{"formula": "C at the Σ3 (112)[1-10] symmetric tilt grain boundary in bcc Mo", "case": "one solute atom per 0.73 nm²", "xc": "r2SCAN", "remark": "not checked against measurements", "free-surface segregation energy from an interstitial site in bulk Mo (negative if bound) (solute left where the cleavage finds it) [eV]": -1.30}